Simulation summary

According to LDA, CoGaGe (space group P4/nmm) (+2.4% biaxial strain in the (001) plane) has a near-Fermi-level density of states (DOS, window half-width ≈ 0.2 eV) of 0.664 states/eV per atom, a total energy per atom referenced to zero strain of 12.49 meV/atom and a mean in-plane stress σ∥ (positive = tensile) of 5.590 GPa.